AlAu2Mg [P6_3/mmc] / r2SCAN meta-GGA / hyperbolic bandwidth: 0.00 eV / interband ε_2 averaged over 800–2500 nm: 16